Calculated properties

(TiO2)0.457(HfO2)0.4(Al2O3)0.143 glass
functional: r2SCAN+rVV10
remark: a learned potential made the glass
density: 5.794 g/cm^3
Young modulus: 133 GPa
average coordination number of the cations: 5.61
bond length averaged over all bonds: 1.976 Å
energy of formation from the elements: -3.43 eV/atom

Sb37Te63 glass
functional: r2SCAN+rVV10
remark: a learned potential made the glass
density: 5.899 g/cm^3
Young modulus: 21.8 GPa
mean number of nearest neighbours: 2.64
bond length averaged over all bonds: 2.899 Å
energy of formation from the elements: 0.00206 eV/atom

(SiO2)0.54(B2O3)0.248(Y2O3)0.212 glass
functional: r2SCAN+rVV10
remark: a learned potential made the glass
density: 3.260 g/cm^3
Young modulus: 72.7 GPa
average coordination number of the cations: 4.53
bond length averaged over all bonds: 1.874 Å
energy of formation from the elements: -3.09 eV/atom

amorphous Si60Al28B12 oxynitride with 18% N
functional: r2SCAN+rVV10
remark: a learned potential made the glass
density: 2.576 g/cm^3
Young modulus: 104 GPa
average coordination number of the cations: 3.92
bond length averaged over all bonds: 1.671 Å
energy of formation from the elements: -2.56 eV/atom

Si0.86Sc0.14O1.602N0.218 glass
functional: a learned potential
density: 2.484 g/cm^3
atom density: 71.35 atoms/nm³
average coordination number of the cations: 4.158

Ge36Sb34Te30 glass
functional: r2SCAN+rVV10
remark: a learned potential made the glass
density: 5.750 g/cm^3
Young modulus: 35.0 GPa
mean number of nearest neighbours: 3.18
bond length averaged over all bonds: 2.727 Å
energy of formation from the elements: 0.0975 eV/atom

Si0.71B0.29O1.129N0.484 glass
functional: r2SCAN+rVV10
remark: a learned potential made the glass
density: 2.307 g/cm^3
Young modulus: 89.3 GPa
average coordination number of the cations: 3.64
bond length averaged over all bonds: 1.603 Å
energy of formation from the elements: -2.17 eV/atom

amorphous Co75Ta15B10
functional: DFT (r2SCAN)
remark: a learned potential made the glass
density: 10.59 g/cm^3
mean number of nearest neighbours: 12.3
bond length averaged over all bonds: 2.519 Å
energy of formation from the elements: 0.0367 eV/atom

(TiO2)0.718(La2O3)0.122(Ga2O3)0.096(Bi2O3)0.064 glass
functional: r2SCAN+rVV10
remark: a learned potential made the glass
density: 5.340 g/cm^3
Young modulus: 105 GPa
average coordination number of the cations: 5.95
bond length averaged over all bonds: 2.129 Å
energy of formation from the elements: -3.08 eV/atom

Ga17As48Se35 glass
functional: r2SCAN+rVV10
remark: a learned potential made the glass
density: 4.706 g/cm^3
Young modulus: 27.4 GPa
mean number of nearest neighbours: 2.99
bond length averaged over all bonds: 2.459 Å
energy of formation from the elements: -0.182 eV/atom

W35Mo22Si10B33 glass
functional: DFT (r2SCAN)
remark: a learned potential made the glass
density: 12.24 g/cm^3
mean number of nearest neighbours: 11.2
bond length averaged over all bonds: 2.601 Å
energy of formation from the elements: -0.00931 eV/atom

(In2O3)0.292(ZnO)0.38(Al2O3)0.168(SnO2)0.161 glass
functional: r2SCAN+rVV10
remark: a learned potential made the glass
density: 5.766 g/cm^3
Young modulus: 115 GPa
average coordination number of the cations: 5.00
bond length averaged over all bonds: 2.034 Å
energy of formation from the elements: -2.06 eV/atom